Q: What does B3LYP-D4/C-PCM give for the third transition state in the aqueous cleavage of the Si-N bond of SiF3-NHBH2 (a cluster model of SiBN) by H3PO4 (3 further explicit waters, etchant at 1 mol/L, associative path; at this point: Si-N breaks)?
A: The d(Si–N) for the bond to the leaving group is 2.336 angstrom and the imaginary frequency magnitude is 187 cm-1.

Q: What does B3LYP-D4/C-PCM give for TS2 for NH3-assisted Si–N hydrolysis of Si(NH2)F2-NHSiH3 (Si3N4 cluster model) in water (3 further explicit waters, etchant at 1 mol/L, associative path; at this point: H transfer)?
A: The d(Si–N) for the bond to the leaving group is 1.723 angstrom and the imaginary frequency magnitude is 1064 cm-1.